{"compound": "the gas-phase dissociative ionization e⁻ + BMe2(OAc) → BMe2⁺ + OAc + 2 e⁻", "method": "CCSD(T)//ωB97X-D3(BJ)", "remark": "not checked against measurements", "0 K thermochemical threshold energy [eV]": 11.85}
{"compound": "gas-phase dissociative electron attachment e⁻ + InMe(NH3) → In(NH3)⁻ (as loosely held pieces) + CH3", "method": "ωB97M-V//ωB97X-D3(BJ)", "remark": "not checked against measurements", "0 K thermochemical threshold energy [eV]": 2.18}
{"compound": "the gas-phase dissociative ionization e⁻ + InI2 → InI + I⁺ + 2 e⁻", "method": "CCSD(T)//ωB97X-D3(BJ)", "remark": "not checked against measurements", "0 K thermochemical threshold energy [eV]": 11.15}
{"compound": "gas-phase dissociative electron attachment e⁻ + ZnMe(NEt2) → ZnMe⁻ + NEt2", "method": "r2SCAN-D4//ωB97X-D3(BJ)", "remark": "not checked against measurements", "0 K thermochemical threshold energy [eV]": 2.15}
{"compound": "the gas-phase dissociative electron attachment e⁻ + BMe(OMe)2 → B(OMe)2 + CH3⁻", "method": "PBE0-D3(BJ)//ωB97X-D3(BJ)", "remark": "not checked against measurements", "0 K thermochemical threshold energy [eV]": 4.44}
{"compound": "gas-phase dissociative ionization e⁻ + InH(NEtMe) → In(NEtMe)⁺ + H + 2 e⁻", "method": "B2GP-PLYP-D3(BJ)//ωB97X-D3(BJ)", "remark": "not checked against measurements", "0 K thermochemical threshold energy [eV]": 7.74}
{"compound": "gas-phase dissociative electron attachment e⁻ + Ta(NtBu)Cl → Ta(NtBu)⁻ + Cl", "method": "B2GP-PLYP-D3(BJ)//ωB97X-D3(BJ)", "remark": "not checked against measurements; spin-contaminated", "0 K thermochemical threshold energy [eV]": 4.29}
{"compound": "the gas-phase dissociative ionization e⁻ + MoCl(CO)5 → Mo(CO)5 + Cl⁺ + 2 e⁻", "method": "PBE0-D3(BJ)//ωB97X-D3(BJ)", "remark": "not checked against measurements", "0 K thermochemical threshold energy [eV]": 15.54}
{"compound": "gas-phase dissociative ionization e⁻ + Hf(MeCp)Me(OMe) → Hf(MeCp)Me⁺ + OCH3 + 2 e⁻", "method": "ωB97M-V//ωB97X-D3(BJ)", "remark": "not checked against measurements", "0 K thermochemical threshold energy [eV]": 11.13}
{"compound": "electron ionization of gaseous V(NH2)2 with neutral loss of V(NH2) to leave NH2⁺ and 2 free electrons", "method": "ωB97M-V//ωB97X-D3(BJ)", "remark": "not checked against measurements", "0 K thermochemical threshold energy [eV]": 14.84}
{"compound": "gas-phase ion-pair dissociation e⁻ + PtCl2(CO) → PtCl(CO)⁺ + Cl⁻ + e⁻", "method": "PBE0-D3(BJ)//ωB97X-D3(BJ)", "remark": "not checked against measurements", "0 K thermochemical threshold energy [eV]": 8.91}
{"compound": "the gas-phase dissociative electron attachment e⁻ + Me2SO2 → CH3SO2CH2⁻ + H", "system": "parent molecule: dimethyl sulfone", "method": "r2SCAN-D4//ωB97X-D3(BJ)", "remark": "not checked against measurements", "0 K thermochemical threshold energy [eV]": 2.31}
{"compound": "gas-phase dissociative electron attachment e⁻ + SnMe3(OH) → SnMe3⁻ + OH", "method": "ωB97M-V//ωB97X-D3(BJ)", "remark": "not checked against measurements", "0 K thermochemical threshold energy [eV]": 2.52}
{"compound": "the gas-phase dissociative ionization e⁻ + AlBr3(SMe2) → AlBr3 + Me2S⁺ + 2 e⁻", "method": "r2SCAN-D4//ωB97X-D3(BJ)", "remark": "not checked against measurements", "0 K thermochemical threshold energy [eV]": 9.66}
{"compound": "the gas-phase dissociative electron attachment e⁻ + InF2I → InFI⁻ + F", "method": "B2GP-PLYP-D3(BJ)//ωB97X-D3(BJ)", "remark": "not checked against measurements", "0 K thermochemical threshold energy [eV]": 1.10}
{"compound": "gas-phase dissociative ionization e⁻ + Ru(allyl)Cl(CO)2 → Ru(allyl)(CO)2⁺ + Cl + 2 e⁻", "method": "B2GP-PLYP-D3(BJ)//ωB97X-D3(BJ)", "remark": "not checked against measurements", "0 K thermochemical threshold energy [eV]": 10.42}
{"compound": "gas-phase ion-pair formation e⁻ + W(tBu)Cl5 → WCl5⁻ + tBu⁺ + e⁻", "method": "B2GP-PLYP-D3(BJ)//ωB97X-D3(BJ)", "remark": "not checked against measurements", "0 K thermochemical threshold energy [eV]": 4.32}
{"compound": "gas-phase dissociative ionization e⁻ + MoCl3(NEtMe) → MoCl2(NEtMe)⁺ (rearranged) + Cl + 2 e⁻", "method": "PBE0-D3(BJ)//ωB97X-D3(BJ)", "remark": "not checked against measurements", "0 K thermochemical threshold energy [eV]": 10.99}
{"compound": "the gas-phase dissociative electron attachment e⁻ + RhO3 → RhO2⁻ + O", "method": "r2SCAN-D4//ωB97X-D3(BJ)", "remark": "not checked against measurements; the double hybrid and the other functionals disagree", "0 K thermochemical threshold energy [eV]": 1.20}
{"compound": "gas-phase dissociative electron attachment e⁻ + Se(tBu)Cl → SeCl⁻ + tBu", "method": "B2GP-PLYP-D3(BJ)//ωB97X-D3(BJ)", "remark": "not checked against measurements", "0 K thermochemical threshold energy [eV]": 0.15}
{"compound": "gas-phase dissociative ionization e⁻ + Sn(OMe)4 → Sn(OMe)3⁺ + OCH3 + 2 e⁻", "method": "PBE0-D3(BJ)//ωB97X-D3(BJ)", "remark": "not checked against measurements", "0 K thermochemical threshold energy [eV]": 10.46}
{"compound": "electron attachment to an isolated MoF4(NH2) molecule with dissociation into neutral MoF4 and the NH2⁻ anion", "method": "B2GP-PLYP-D3(BJ)//ωB97X-D3(BJ)", "remark": "not checked against measurements", "0 K thermochemical threshold energy [eV]": 2.41}
{"compound": "gas-phase dissociative electron attachment e⁻ + W(NtBu)2(NMe2) → W(NtBu)(NMe2) + NtBu⁻", "method": "PBE0-D3(BJ)//ωB97X-D3(BJ)", "remark": "not checked against measurements; a ground state's spin is unsure", "0 K thermochemical threshold energy [eV]": 5.45}
{"compound": "the gas-phase dissociative electron attachment e⁻ + Si(OMe)2(OEt) → Si(OMe)2 + OEt⁻", "method": "r2SCAN-D4//ωB97X-D3(BJ)", "remark": "not checked against measurements", "0 K thermochemical threshold energy [eV]": 1.37}